Simulation summary

Q: What does PET-MAD-S 1.6 (machine-learned potential) give for Ge₂MgSb₇Te₁₄ (space group P3m1, trigonal) (intermediate pair configuration) (remark: doubtful: it includes the strain energy of another functional's geometry)?
A: The interaction energy of the pair (negative for attraction) is 0.021 eV.

Q: What does PBEsol give for ScAg₃As₂O₇N (space group Cm, monoclinic) (pair in the far arrangement) (remark: doubtful: the reference from which the result counts may be unsound)?
A: The interaction energy of the pair (negative for attraction) is -0.716 eV.